Simulation summary

formula; symmetry; method; crystallographic density Dx [g/cc]; atomization energy per atom [eV atom⁻¹]
Sr2AlSbO6; Cmcm; r²SCAN; 5.91; 5.43